Computed values

DFT (PBEsol) gives Ti solute atom at the Σ9 (221) symmetric tilt grain boundary about the [1-10] axis in body-centred cubic W (solute coverage of one atom per 0.90 nm²) (remark: only its sign in r2SCAN was checked against measurements) a Rice-Wang embrittlement energy per solute atom, signed negative for embrittlers and positive for cohesion enhancers, solute at its lowest-energy site on either fracture surface of -0.61 eV. DFT (PBEsol) gives interstitial O at the (101) twin boundary in MnP-type NiSi (one solute atom per 1.01 nm²) (remark: not checked against measurements; the fracture surfaces are metastable) a Δ(2γ_int) per solute atom in the Rice-Wang model, solute in the as-cleaved position (negative = embrittling) of -0.37 eV. DFT (PBEsol) gives zirconium at the Σ5 (001) twist grain boundary in body-centered cubic molybdenum (solute coverage of one atom per 0.99 nm²) (remark: only its sign in r2SCAN was checked against measurements) a Rice-Wang embrittlement energy per solute atom, signed negative for embrittlers and positive for cohesion enhancers, solute at its lowest-energy site on either fracture surface of -0.67 eV. RPBE predicts that S substituting for Al at the coincidence interface of Al-terminated θ-CuAl2(001) with TiN(001) (one solute atom per 0.72 nm², matched at 1:4 surface cells, rotated by 0°, TiN strained by 0.3% and 0.3%) (remark: the same calculation in r2SCAN missed its lab check; an idealized interface, with no sites tried inside the TiN) has a Δ(2γ_int) per solute atom in the Rice-Wang model, solute on the TiN fracture surface (negative = embrittling) of -0.24 eV. DFT (PBEsol) gives an interstitial F atom at the Σ11 (113)[1-10] symmetric tilt boundary of fluorite-structured NiSi₂ (solute coverage of one atom per 0.72 nm²) (remark: not checked against measurements; the cut leaves faces that lie above the crystal's plain ones) a Δ(2γ_int) per solute atom in the Rice-Wang model, solute in the as-cleaved position (negative = embrittling) of -0.96 eV.